Simulation summary

At the hybrid DFT (HSE06) level, an O self-interstitial in GaInO₃ (space group R-3, no. 148) shows a transition level above valence band (+3/+2) of 0.10 eV, a transition level below conduction band (+3/+2) of 3.32 eV, a transition level above valence band (+2/+1) of 1.01 eV, a transition level below conduction band (+2/+1) of 2.41 eV, a transition level above valence band (+1/0) of 1.02 eV and a transition level below conduction band (+1/0) of 2.39 eV.
At the r2SCAN with HSE06 band edges level, Li vacancy in NaLi3SiO4 (space group I41/a) (site 16f at 0.0 0.39 0.32, in the growth that favours it most) (remark: further charges may be stable) shows a formation energy with Fermi level in mid gap of 0.29 eV.
At the DFT (r2SCAN) level, Zn₂Ge₂AsP₃(001) surface (space group C2, no. 5) (terminated by a half layer of As over Zn, from the bulk band edges) shows an ionization potential of 4.73 eV.
At the r2SCAN+rVV10 level, the (110) surface of Al2TeS2 (space group I41md) (ending in S over Al) shows an outer atoms move out from slab middle (S) of 0.13 Å.
According to r2SCAN+rVV10, Bi₃In₃Sr₂(112) surface (space group Pmmm, no. 47) (terminated by In over Sr₂InBi₃) has a tensile surface stress averaged over directions of 0.4 N/m.
At the DFT (r2SCAN) level, Ga₃Co₂La₃(100) surface (space group C2/m, no. 12) (terminated by Ga over La) shows a work function of 3.00 eV.
According to r2SCAN with HSE06 band edges, interstitial Pt in 3C-SiC (remark: further charges may be stable) has a unpaired electrons (charge +2) of 0.00, a unpaired electrons (charge +1) of 1 and a unpaired electrons (charge 0) of 0.00.
According to r2SCAN+rVV10, a (0001) slab of berndtite (SnS₂) (space group P-3m1, no. 164) (terminated by S over Sn) has a surface energy of 0.14 J/m².